First-principles data

tungsten substituted for silicon at the (112)[1-10] symmetrical tilt grain boundary in C11b-structured MoSi2, substituting for Si on the boundary plane, one solute atom per 0.82 nm² by r2SCAN meta-GGA (remark: not checked against measurements; the solute relaxes over 1 Å off that site) → E_seg vs. substitutional solute in bulk MoSi2 (E_seg < 0: segregation favored) -2.52 eV